Calculated properties

Within rev-vdW-DF2, C$_{5}$Ti$_{8}$ in R-3m, No. 166 (remark: doubtful: it includes the strain energy of another functional's geometry) is found to have a formation enthalpy of -0.81 eV/atom.
Within WC, ordered Sr$_{0.5}$Ca$_{0.5}$F$_{2}$ in Fd-3m, No. 227 (remark: doubtful: it includes the strain energy of another functional's geometry) is found to have a formation enthalpy of -3.92 eV/atom.
Within SevenNet-l3i5 (machine-learned potential), AuCu$_{3}$O$_{2}$ in R-3m, No. 166 is found to have a formation enthalpy of -0.32 eV/atom.
Within DFT (LDA), C$_{2}$Mo in P6$_{2}$22, No. 180 is found to have a formation enthalpy of 1.11 eV/atom.
Within DFT (LDA), AgO4I in I-42m (remark: doubtful: it includes the strain energy of another functional's geometry) is found to have a formation enthalpy of -0.11 eV/atom.
Within DFT (LDA), C$_{2}$Ge$_{2}$PbSi$_{3}$ in P3m1, No. 156 (remark: doubtful: it includes the strain energy of another functional's geometry) is found to have a formation enthalpy of 0.24 eV/atom.
Within PET-OMAD-S (machine-learned potential), TiPtSi2 in Pmmm (remark: doubtful: it relaxed to a cell whose proportions differ from the given one's by over 8%) is found to have a formation enthalpy of -0.69 eV/atom.
Within SevenNet-l3i5 (machine-learned potential), CoPd$_{3}$Si$_{4}$ in P4mm, No. 99 is found to have a formation enthalpy of -0.42 eV/atom.